Simulation summary

1. low-cristobalite SiO2 (101) facet terminated by single silanols at 4.9/nm², I atom (in H2ISi; bonded to Si; accepting an H bond from O) of the adsorbed product of the step O-H* + SiH2I2 → O-SiH2I* + HI, 0.61 nm⁻² coverage: r2SCAN ΔSCF on r2SCAN+rVV10 geometries (remark: not checked against measurements; the product may have lower forms) core-level I 3d5/2 binding-energy shift (relative to I bonded to Si in gaseous SiH2I2) -0.40 eV, initial-state part of the I 3d5/2 shift (relative to I bonded to Si in gaseous SiH2I2) 0.10 eV, final-state (screening) part of the I 3d5/2 shift (relative to I bonded to Si in gaseous SiH2I2) -0.50 eV
2. ZnInGaO4 (No. 160), W replacing In, ordered host, defect charge +3, carrier scattering of phonons omitted, direction-averaged: PBEsol (partly with r2SCAN force constants) + T-matrix and Boltzmann transport (remark: the same calculation in r2SCAN missed its lab check on dopants that give free carriers; the defect's scattering is probably a little low; the change in the bonds probably reaches beyond the atoms calculated; the real, disordered material conducts heat much less well) threshold defect concentration (lowering the lattice thermal conductivity at 300 K by 10%) 1.2e+19 cm⁻³, threshold defect concentration (lowering the lattice thermal conductivity at 300 K by 50%) 2.5e+20 cm⁻³